First-principles data

compound	space group	case	functional	remark	result
BPt2	P63/mmc, no. 194	B-site Te, 1 of 8 replaced	r²SCAN	-	lattice constant a 3.083 Å; lattice constant c 10.09 Å; mean distance from the doped site to its 6 nearest neighbours 2.480 Å; change in volume per atom 8.192 %
Au3O6Sc	P-1, no. 2	-	HSE	doubtful	calculated widest gap near the Fermi level 2.554 eV; calculated gap between filled and empty levels 2.554 eV
AuCuInPt	I-4m2, no. 119	-	r²SCAN	-	formation energy -0.26 eV/atom
A15 Cr3Ir	-	Ir-site Mg, 25% Mg substitution	DFT-LDA	-	density of states within about 0.4 eV of the Fermi level 1.186 states/eV per atom
AuMgNNi2	P4/mmm, no. 123	N-site As, 16.7% As substitution	r²SCAN+rVV10	-	density of states within about 0.4 eV of the Fermi level 0.538 states/eV per atom
LuO4W	P2/c, no. 13	W-site Ta, 1 of 4 replaced	r²SCAN	-	density of states within about 0.4 eV of the Fermi level 0.339 states/eV per atom
(100)-oriented Al2As2In3P3 surface	Imm2, no. 44	4.1-Å-thick slab	GGA-PBEsol	-	ionization potential 5.24 eV
At4Ba4Pb	-	film, in (001) orientation,, roughly 11 angstroms thick, using the ordered phase's crystallographic axes, outermost astatine atoms replaced by iodine	HSE12	-	calculated smallest direct gap 0.996 eV